| crystal | space group | case | functional | result |
|---|---|---|---|---|
| Na2SiSe3 | P21/c | - | hybrid DFT (HSE06) | density 3.224 g/cm³; mean distance to the nearest neighbour 2.481 Å; lattice constant a 6.424 Å; lattice constant b 7.825 Å; lattice constant c 14.22 Å; β of the conventional cell 116.4 ° |
| Ti2GeAs3 | P-4m2 | - | DFT (r2SCAN) | density 6.509 g/cm³; mean distance to the nearest neighbour 2.647 Å; lattice constant a 3.577 Å; lattice constant c 7.838 Å; mean distance from the Ti site to its 9 nearest neighbours 2.723 Å |
| LiNaPb2Cl6 | R3 | R3 order with 12% unlike pairs | PET-OMAD-S (machine-learned potential) | volume 27.2 Å³/atom |
| Ti3Se | Cmcm | - | HISS | volume 15.9 Å³/atom |
| AuGa2PSe2 | I-4m2 | constrained to the AgGa2PSe2 lattice | DFT (PBEsol) | reflectance at 589 nm 33.02 %; refractive index at 589 nm 3.494; extinction coefficient at 589 nm 0.820; refractive index at 193 nm 1.830; extinction coefficient at 193 nm 2.613 |
| Pb3Cd2Te5 | R-3m | - | MACE-MPA-0 (machine-learned potential) | formation energy -0.38 eV/atom |
| Cs2FeF6 | P-3m1 | spins alternating (10-10) planes | hybrid DFT (HSE06) | largest spin moment on one atom 3.597 μB |
| Pd2AgSn | P4/mmm | - | MACE-MPA-0 (machine-learned potential) | volume 17.3 Å³/atom |